Formula; System; Theory; Length of the new silicon–nitrogen bond in the reaction product [Å]; Length of the new hydrogen–oxygen bond in the reaction product [Å]
α-cristobalite SiO2(101) with 4.9 single silanols per nm²; "reaction O-SiMeCl2* + NH3 → O-SiMeCl(NH2)* + HCl (co-reactant's ligand exchange; following O-H* + SiMeCl3 → O-SiMeCl2* + HCl; the grafted Si is bonded to one O of the surface), 1.63 nm² cell"; r2SCAN+rVV10; 1.72; 0.99